Simulation summary

HfSiO4/Si(001) interface with a nearby oxygen vacancy, HfSiO4 on the top face of Si(001), site bonded to 2 Hf plus 1 Si in the amorphous HfSiO4, 4.0 Å from interface 1 by HSE06 (remark: one site in one model; this method missed its lab check) → a_iso (177Hf, atom with the most spin, q = +1) 419.9 MHz
vacant O site near the boundary between HfO2 and GaN(0001), 4.7 Å inside the a-HfO2 layer, measured from interface 2 with the N-face (000-1) of GaN, site bonded to 3 Hf atoms by HSE06 (remark: one site in one model; this method missed its lab check) → a_iso (177Hf, atom with the most spin, q = +1) 112.8 MHz